Formula; System; Method; Remark; Result
one N atom replacing one O atom in amorphous In-Ga-Zn oxide (In:Ga:Zn atomic ratio 5:1:6); O site with bonds to Zn (1.90, 1.93 Å) and In (2.09 Å) before defect formation, εF at the CBM, μ = ½E(N2) and ½E(O2); HSE06 (relaxed in HSE06); "a learned potential made the glass; not checked against measurements, and a related check on crystals missed; one site in one model"; "formation energy of the defect in the +1 charge state 5.39 eV; formation energy of the defect in the 0 charge state 4.57 eV; formation energy of the defect in the -1 charge state 4.02 eV"
gas-phase electron-impact dissociative ionization e + GeHF2Cl → GeHFCl⁺ + F + 2e; -; ωB97M-V//ωB97X-D3(BJ); not checked against measurements; Eth (thermochemical, 0 K) 13.83 eV
uncovered (111) face of copper; "surface Cu atom (bonded to 9 Cu, and to Br and Ge of the adsorbate; level with the adsorbate-free surface's top heavy atom; one of 2 alike) beside reacted GeBr4 (split into Br2Ge (on Cu) and 2 × Br (on Cu)), surface coverage 1.14 nm⁻²"; r2SCAN on r2SCAN+rVV10 geometries; other products may be lower; "ground-state partial charge on Cu from Bader analysis 0.07 e; QTAIM charge of Cu in the presence of the core hole, including the hole's charge 0.58 e; peak-to-peak variation of the initial-state copper 2p3/2 shift among like atoms 0.08 eV"
Ag; Au substitutional; RPBE; the same calculation in PBEsol missed its lab check; elastic dipole P, with Pij = P δij (positive for expansion of the host) -0.2 eV